Simulation summary

Formula, Space group, Method, Shortest Rb nearest-neighbour distance [Å], First-shell Rb bond distance (max.) [Å]
KRbY2Cd2As4, Cm, DFT-PBEsol, 3.357, 4.255